Calculated properties

clean Si(001)-2×1 whose outermost atomic layer is Ge, neutral Sb atom on Si's site, 2.36 nm² cell; r2SCAN+rVV10 (remark: this method missed its lab check; may include the trapping of the dopant's carrier; the reference's carrier lies at the surface, so it depends on that one's depth); segregation energy from the ninth atomic layer to the second atomic layer (negative if favourable): -0.73 eV